Crystal & System & Theory & Remark & Result \\
\hline
substitutional defect Ge_Te in an unsupported 2H-MoTe₂ sheet one monolayer thick & - & dielectric-dependent range-separated hybrid r2SCAN & such values missed their lab check & (0/+1) charge transition level above the VBM 0.11 eV; (0/+1) charge transition level below the CBM 1.80 eV; ε(+1/0) vs. vacuum -5.29 eV; (-1/0) charge transition level above the VBM 1.34 eV; (-1/0) charge transition level below the CBM 0.56 eV; ε(0/-1) vs. vacuum -4.05 eV \\
(Ca, Nb)-codoped w-GaN with Ca on 4.17% and Nb on 2.08% of cation sites & stress-free, Ga₄₅Ca₂NbN₄₈ SQS supercell, one configuration & DFT (LDA) & not checked against measurements & electromechanical coupling coefficient k_t² 2.2 % \\
β-Si₃N₄(0001) surface with 6.0 OH and 6.0 NH groups per nm² & Hf atom (in C6H18HfN3; bonded to 3 N, and to O of the surface) of the adsorbed product of the step O-H* + Hf(NMe2)4 → O-Hf(NMe2)3* + HNMe2, coverage = 0.67/nm2 & PBEsol ΔSCF on r2SCAN+rVV10 geometries & not checked against measurements; the surface is metastable, as it has a lower form; the product may have lower forms; less sure for a transition metal in a compound & Hf 4f7/2 core-level shift referenced to Hf bound to 4 N in gaseous TDMAH 0.58 eV \\
an isolated pair of neutral K and Sr atoms & lowest electronic state found, spin-unrestricted & scalar-relativistic r2SCAN & - & ⟨S²⟩ at 2 Å 0.81; ⟨S²⟩ at 2.2 Å 0.88; ⟨S²⟩ at 2.4 Å 0.90; ⟨S²⟩ at 2.6 Å 0.92; ⟨S²⟩ at 2.8 Å 0.93; ⟨S²⟩ at 3 Å 0.94 \\